First-principles data

compound  space group  system  functional  remark  Franck–Condon shift d_FC in charge state +1, from the geometry of charge state 0 [eV]  electron–phonon coupling strength (Huang–Rhys factor) in charge state +1, from the geometry of charge state 0  effective phonon energy ħΩ in charge state +1, along the +1/0 configuration coordinate [meV]  Franck–Condon shift d_FC in charge state 0, from the geometry of charge state +1 [eV]  electron–phonon coupling strength (Huang–Rhys factor) in charge state 0, from the geometry of charge state +1  effective phonon energy ħΩ in charge state 0, along the +1/0 configuration coordinate [meV]
4H-SiC  P63mc, #186  pair made of a substitutional B impurity at the C site and a substitutional Mg impurity at the Si site, on the quasi-cubic site of C and the quasi-cubic site of Si, net spin 2 μB at charge +1 and 1 μB at charge 0, in a metastable form at charge 0  HSE  one charge is never the lowest (negative U); such values missed their lab check  0.37  6.7  48  0.35  6.2  47